{"formula": "tetragonal ordered Mg₀.₂Zn₀.₈S", "sg": "I4̄, no. 82", "case": "in the unit cell of MgZn₄Se₅", "xc": "PBEsol", "ε_s": 11}
{"formula": "rhombohedral CsYSTe", "sg": "R3m, no. 160", "xc": "PBEsol", "ε_s": 14}
{"formula": "KCN", "sg": "Pnma", "xc": "PBEsol", "ε_s": 3, "expt.": "KCN (Fm-3m): static permittivity = 6.15 (298 K, at 2 MHz)"}
{"formula": "perovskite lanthanum lutetium oxide", "case": "biaxially strained by +1% in the (001) plane", "xc": "r2SCAN", "ε_s": 32, "expt.": "unstrained LaLuO3 (perovskite, Pnma): static permittivity = 22 (single crystal)"}